Calculated properties

formula & theory & stretched C-H bond length in the TS geometry (bond breaking) [Å] & imaginary frequency of the transition state (magnitude, rigid slab) [1/cm] & Q$_{ads}$^TS (Bader, net) [e] & ZPE correction to E$_{a}$,fwd [eV] \\
\hline
CH$_{3}$CHCH(a) → CH$_{3}$CCH(a) + H(a) on the Ru(10-11) facet & rev-vdW-DF2 & 1.44 & 749 & -0.51 & -0.14 \\